Calculated properties

1. baddeleyite (ZrO₂), N_{O} defect, Wyckoff 4e, neighbour shell 3 × Zr + 1 × O, d_avg = 2.21 Å: r²SCAN with HSE06 band edges (remark: this method missed its lab check on levels) 0–0 transition energy for electron capture starting from charge state 0 3.16 eV, lattice relaxation energy for electron capture by the 0 charge state 0.99 eV, mean energy of the phonons coupled to electron capture by a center of charge 0 55 meV, S (Huang–Rhys, lower bound) for e⁻ capture at q = 0 18.0, classical barrier for nonradiative electron capture in the 0 charge state 1.20 eV, emission bandwidth at 300 K for electron capture by a center of charge 0 0.62 eV
2. ZrHfO₄ (P2₁), As_{Zr} defect, ordered alloy: r²SCAN with HSE06 band edges (remark: this method missed its lab check on levels) 0–0 transition energy for electron capture starting from charge state +1 2.89 eV, lattice relaxation energy for electron capture by the +1 charge state 1.98 eV, mean energy of the phonons coupled to electron capture by a center of charge +1 51 meV, S (Huang–Rhys, lower bound) for e⁻ capture at q = +1 38.9, classical barrier for nonradiative electron capture in the +1 charge state 0.10 eV, emission bandwidth at 300 K for electron capture by a center of charge +1 0.86 eV
3. zinc-blende SiC, Y_{Si} defect: HSE06 hybrid DFT (remark: not checked against measurements) 0–0 transition energy for electron capture starting from charge state 0 1.30 eV, lattice relaxation energy for electron capture by the 0 charge state 0.57 eV, mean energy of the phonons coupled to electron capture by a center of charge 0 76 meV, S (Huang–Rhys, lower bound) for e⁻ capture at q = 0 7.6, classical barrier for nonradiative electron capture in the 0 charge state 0.23 eV, peak emission energy E_em for electron capture at charge 0 (if radiative) 0.73 eV